First-principles data

Task: estimate the DFT-PBEsol result for magnesium-doped ZrO<sub>2</sub> in the polar Pca2_1 phase, Mg on 3.12% of cation sites with compensating V_O on 1.56% of O sites (-2% biaxially strained (111) film, disorder represented by a single Zr<sub>31</sub>MgO<sub>63</sub> SQS, concerted polarization flip along the tetragonal pathway) (remark: not checked against measurements).
Answer: energy of the reversed state relative to the start, with the dopants left in place 9.4 meV per formula unit and spontaneous polarization (half the charge switched along c) 52.9 μC/cm²

Task: estimate the r2SCAN+rVV10 result for calcium-doped HfO<sub>2</sub> in the polar Pca2_1 phase, Ca on 3.12% of cation sites with compensating V_O on 1.56% of O sites (zero stress, single Hf<sub>31</sub>CaO<sub>63</sub> SQS cell, homogeneous polarization switching with polar and spacer layers interchanged) (remark: not checked against measurements).
Answer: energy of the reversed state relative to the start, with the dopants left in place 17.7 meV per formula unit and spontaneous polarization (half the charge switched along c) 50.3 μC/cm²

Task: estimate the r2SCAN+rVV10 result for Hf<sub>0.5</sub>Zr<sub>0.5</sub>O<sub>2</sub>:Si (Pca2₁, Si on 3.12% of cation sites) (zero stress, single Zr<sub>16</sub>Hf<sub>15</sub>SiO<sub>64</sub> SQS cell, homogeneous polarization switching with polar and spacer layers interchanged) (remark: not checked against measurements).
Answer: energy of the reversed state relative to the start, with the dopants left in place 2.7 meV per formula unit and spontaneous polarization (half the charge switched along c) 50.2 μC/cm²

Task: estimate the r2SCAN+rVV10 result for neodymium-doped HfO<sub>2</sub> in the polar Pca2_1 phase, Nd on 6.25% of cation sites with compensating V_O on 1.56% of O sites (zero stress, single Hf<sub>30</sub>Nd<sub>2</sub>O<sub>63</sub> SQS cell, homogeneous polarization switching with polar and spacer layers interchanged) (remark: not checked against measurements).
Answer: energy of the reversed state relative to the start, with the dopants left in place 24.5 meV per formula unit and spontaneous polarization (half the charge switched along c) 48.2 μC/cm²

Q: What does DFT (LDA) give for polar orthorhombic (Pca21) HfO2 with Sc on 6.25% of the cation sites, compensating vacancies on 1.56% of the O sites and uncompensated vacancies on 1.56% of the O sites (stress-free, one quasi-random Hf30Sc2O62 cell, uniform polarization reversal with the polar and spacer layers swapping roles) (remark: not checked against measurements)?
A: The energy of the reversed state relative to the start, with the dopants left in place is 9.9 meV per formula unit and the spontaneous polarization (half the charge switched along c) is 56.6 μC/cm².

Q: What does DFT (LDA) give for scandium-doped ZrO<sub>2</sub> in the polar Pca2_1 phase, Sc on 6.25% of cation sites with compensating V_O on 1.56% of O sites ((001) layer under equibiaxial strain of +3%, one Zr<sub>30</sub>Sc<sub>2</sub>O<sub>63</sub> special quasi-random cell, domain-wall-free switching with interchange of spacer and polar sublayers) (remark: not checked against measurements)?
A: The energy of the reversed state relative to the start, with the dopants left in place is 6.1 meV per formula unit and the spontaneous polarization (half the charge switched along c) is 42.5 μC/cm².

Q: What does DFT-PBEsol give for polar orthorhombic (Pca21) HfO2 with La on 6.25% of the cation sites, Al on 6.25% of the cation sites and compensating vacancies on 3.12% of the O sites (stress-free, one quasi-random Hf28La2Al2O62 cell, uniform polarization reversal with the polar and spacer layers swapping roles) (remark: not checked against measurements; the polar phase is strongly distorted; includes an atom's hop to another site)?
A: The energy of the reversed state relative to the start, with the dopants left in place is 9.7 meV per formula unit and the spontaneous polarization (half the charge switched along c) is 42.7 μC/cm².

Task: estimate the DFT (LDA) result for Pca21-phase HfO<sub>2</sub> doped with 12.5% La and 6.25% Ti (cation-site basis) and containing 3.12% compensating O vacancies (O-site basis) (zero stress, single Hf<sub>26</sub>La<sub>4</sub>Ti<sub>2</sub>O<sub>62</sub> SQS cell, homogeneous polarization switching with polar and spacer layers interchanged) (remark: not checked against measurements; the polar phase is strongly distorted).
Answer: energy of the reversed state relative to the start, with the dopants left in place 14.1 meV per formula unit and spontaneous polarization (half the charge switched along c) 39.0 μC/cm²

Task: estimate the r2SCAN+rVV10 result for polar orthorhombic HfO<sub>2</sub> (No. 29) with Al on 6.25% of cation sites, filling adjacent cation planes perpendicular to the b axis one after another, and compensating vacancies on 1.56% of O sites (homogeneous switching via polar/spacer layer exchange, stress-free Hf<sub>30</sub>Al<sub>2</sub>O<sub>63</sub> cell) (remark: not checked against measurements).
Answer: energy of the reversed state relative to the start, with the dopants left in place 8.4 meV per formula unit and spontaneous polarization (half the charge switched along c) 44.3 μC/cm²

Task: estimate the DFT (LDA) result for Hf<sub>0.5</sub>Zr<sub>0.5</sub>O<sub>2</sub>:Ce (Pca2₁, Ce on 6.25% of cation sites) ((111) layer under equibiaxial strain of +3%, one Hf<sub>15</sub>Zr<sub>15</sub>Ce<sub>2</sub>O<sub>64</sub> special quasi-random cell, domain-wall-free switching with interchange of spacer and polar sublayers) (remark: not checked against measurements).
Answer: energy of the reversed state relative to the start, with the dopants left in place 0.6 meV per formula unit and spontaneous polarization (half the charge switched along c) 45.8 μC/cm²

Task: estimate the DFT-PBEsol result for polar orthorhombic (Pca21) HfO2 with Sr on 3.12% of the cation sites and compensating vacancies on 1.56% of the O sites ((001) film at +1% biaxial strain, one quasi-random Hf31SrO63 cell, uniform polarization reversal through the tetragonal structure) (remark: not checked against measurements; the tetragonal structure is no minimum here, so the path may pass by others).
Answer: energy of the reversed state relative to the start, with the dopants left in place 22.8 meV per formula unit and spontaneous polarization (half the charge switched along c) 46.5 μC/cm²

Task: estimate the r2SCAN+rVV10 result for polar orthorhombic (Pca21) ZrO2 with Ge on 6.25% of the cation sites, with the dopants filling adjacent cation planes in turn, normal to the polar phase's b axis (stress-free, Zr30Ge2O64 cell, uniform polarization reversal with the polar and spacer layers swapping roles) (remark: not checked against measurements).
Answer: energy of the reversed state relative to the start, with the dopants left in place 0.1 meV per formula unit and spontaneous polarization (half the charge switched along c) 42.1 μC/cm²

Q: What does DFT-PBEsol give for polar orthorhombic (Pca21) HfO2 with La on 6.25% of the cation sites and Nb on 6.25% of the cation sites (stress-free, one quasi-random Hf28La2Nb2O64 cell, uniform polarization reversal with the polar and spacer layers swapping roles) (remark: not checked against measurements)?
A: The energy of the reversed state relative to the start, with the dopants left in place is -2.5 meV per formula unit and the spontaneous polarization (half the charge switched along c) is 52.6 μC/cm².

Task: estimate the DFT (LDA) result for polar orthorhombic (Pca21) Hf0.5Zr0.5O2 with Al on 6.25% of the cation sites, compensating vacancies on 1.56% of the O sites and uncompensated vacancies on 3.12% of the O sites (stress-free, one quasi-random Hf15Zr15Al2O61 cell, uniform polarization reversal with the polar and spacer layers swapping roles) (remark: not checked against measurements; an electronic state is unsure).
Answer: energy of the reversed state relative to the start, with the dopants left in place 51.6 meV per formula unit and spontaneous polarization (half the charge switched along c) 49.4 μC/cm²

Task: estimate the DFT-r2SCAN result for scandium-doped Hf<sub>0.5</sub>Zr<sub>0.5</sub>O<sub>2</sub> in the polar Pca2_1 phase, Sc on 6.25% of cation sites with compensating V_O on 1.56% of O sites (+1% biaxially strained (001) film, disorder represented by a single Hf<sub>15</sub>Zr<sub>15</sub>Sc<sub>2</sub>O<sub>63</sub> SQS, concerted polarization flip along the tetragonal pathway) (remark: not checked against measurements).
Answer: energy of the reversed state relative to the start, with the dopants left in place 6.6 meV per formula unit and spontaneous polarization (half the charge switched along c) 44.9 μC/cm²

Q: What does DFT-PBEsol give for Hf<sub>0.5</sub>Zr<sub>0.5</sub>O<sub>2</sub>:Ti (Pca2₁, Ti on 12.5% of cation sites) (zero stress, single Hf<sub>14</sub>Zr<sub>14</sub>Ti<sub>4</sub>O<sub>64</sub> SQS cell, homogeneous polarization switching with polar and spacer layers interchanged) (remark: not checked against measurements)?
A: The energy of the reversed state relative to the start, with the dopants left in place is -0.1 meV per formula unit and the spontaneous polarization (half the charge switched along c) is 53.5 μC/cm².

Task: estimate the r2SCAN+rVV10 result for Si-substituted polar orthorhombic HfO<sub>2</sub> (6.25% of cation sites) with plane-by-plane dopant filling of adjacent cation planes normal to the Pca2_1 c axis (homogeneous switching via polar/spacer layer exchange, stress-free Hf<sub>30</sub>Si<sub>2</sub>O<sub>64</sub> cell) (remark: not checked against measurements).
Answer: energy of the reversed state relative to the start, with the dopants left in place -13.8 meV per formula unit and spontaneous polarization (half the charge switched along c) 45.9 μC/cm²

Task: estimate the DFT-PBEsol result for Lu/Nb co-substituted Pca2₁ Hf<sub>0.5</sub>Zr<sub>0.5</sub>O<sub>2</sub> (Lu on 12.5% of cation sites, Nb on 12.5% of cation sites) (zero stress, single Hf<sub>12</sub>Zr<sub>12</sub>Lu<sub>4</sub>Nb<sub>4</sub>O<sub>64</sub> SQS cell, homogeneous polarization switching with polar and spacer layers interchanged) (remark: not checked against measurements).
Answer: energy of the reversed state relative to the start, with the dopants left in place -4.6 meV per formula unit and spontaneous polarization (half the charge switched along c) 54.3 μC/cm²

Task: estimate the r2SCAN+rVV10 result for polar orthorhombic (Pca21) HfO2 with Co on 3.12% of the cation sites and compensating vacancies on 1.56% of the O sites (stress-free, one quasi-random Hf31CoO63 cell, uniform polarization reversal with the polar and spacer layers swapping roles) (remark: not checked against measurements).
Answer: energy of the reversed state relative to the start, with the dopants left in place 18.8 meV per formula unit and spontaneous polarization (half the charge switched along c) 51.2 μC/cm²

Q: What does r2SCAN+rVV10 give for polar orthorhombic (Pca21) Hf0.5Zr0.5O2 with Lu on 3.12% of the cation sites and Ta on 3.12% of the cation sites (stress-free, one quasi-random Hf15Zr15LuTaO64 cell, uniform polarization reversal with the polar and spacer layers swapping roles) (remark: not checked against measurements)?
A: The energy of the reversed state relative to the start, with the dopants left in place is -0.1 meV per formula unit and the spontaneous polarization (half the charge switched along c) is 53.6 μC/cm².

Task: estimate the DFT-r2SCAN result for polar orthorhombic (Pca21) HfO<sub>2</sub> with Sc on 3.12% of the cation sites and F on 1.56% of the anion sites (zero stress, single Hf<sub>31</sub>ScO<sub>63</sub>F SQS cell, homogeneous polarization switching with polar and spacer layers interchanged) (remark: not checked against measurements).
Answer: energy of the reversed state relative to the start, with the dopants left in place 15.9 meV per formula unit and spontaneous polarization (half the charge switched along c) 51.1 μC/cm²

Task: estimate the DFT-PBEsol result for Y/Ta co-substituted Pca2₁ Hf<sub>0.5</sub>Zr<sub>0.5</sub>O<sub>2</sub> (Y on 12.5% of cation sites, Ta on 12.5% of cation sites) (zero stress, single Hf<sub>12</sub>Zr<sub>12</sub>Y<sub>4</sub>Ta<sub>4</sub>O<sub>64</sub> SQS cell, homogeneous polarization switching with polar and spacer layers interchanged) (remark: not checked against measurements).
Answer: energy of the reversed state relative to the start, with the dopants left in place -7.4 meV per formula unit and spontaneous polarization (half the charge switched along c) 53.2 μC/cm²

Task: estimate the DFT (LDA) result for Pca21-phase HfO<sub>2</sub> doped with 3.12% Y and 3.12% Gd (cation-site basis) and containing 1.56% compensating O vacancies (O-site basis) (zero stress, single Hf<sub>30</sub>YGdO<sub>63</sub> SQS cell, homogeneous polarization switching with polar and spacer layers interchanged) (remark: not checked against measurements).
Answer: energy of the reversed state relative to the start, with the dopants left in place 18.1 meV per formula unit and spontaneous polarization (half the charge switched along c) 51.3 μC/cm²

Q: What does r2SCAN+rVV10 give for polar orthorhombic (Pca21) ZrO2 with Mn on 6.25% of the cation sites and compensating vacancies on 3.12% of the O sites (stress-free, one quasi-random Zr30Mn2O62 cell, uniform polarization reversal through the tetragonal structure) (remark: not checked against measurements)?
A: The energy of the reversed state relative to the start, with the dopants left in place is 18.5 meV per formula unit and the spontaneous polarization (half the charge switched along c) is 45.2 μC/cm².